NaSnN (P63mc), at 600 K
functional: r2SCAN+rVV10
lattice thermal conductivity (a): 9.3 W/(m K)
lattice thermal conductivity (b): 9.3 W/(m K)
lattice thermal conductivity (c): 2.1 W/(m K)

Ru3Sn7 (Im-3m), at 300 kelvin
functional: DFT-r2SCAN
remark: metallic, and in good metals electrons carry most of the heat; the lattice part leaves out scattering by electrons, so may be too high
lattice thermal conductivity: 3.6 W/(m K)
isotopically pure lattice thermal conductivity: 3.6 W/(m K)
lattice thermal conductivity in 100 nm grains: 2.3 W/(m K)
lattice thermal diffusivity: 1.9 mm²/s
isochoric heat capacity: 1.92 MJ/(m³ K)
heat capacity weighted anharmonic linewidth percent of frequency: 1.6